Calculations on a surface Zn atom (bonded to 4 O; 1.3 Å below the adsorbate-free surface's top heavy atom; one of 3 alike) beside intact adsorbed SiHCl3 on (0001)-oriented wurtzite-phase ZnO, surface-hydroxylated to 5.6 bridging OH groups/nm² (0.92 nm⁻² coverage) with HSE06 ΔSCF on r2SCAN+rVV10 geometries (remark: its lab check passed, but had no case like this; the slab has an unscreened polarization field; the slab's own field lowers the top's lines by roughly 0.2 eV against the substrate's; at best metastable, as a reacted form is lower; a bond of the surface opens) yield a core-level Zn 2p3/2 binding-energy shift (relative to the substrate's own line) of 0.71 eV.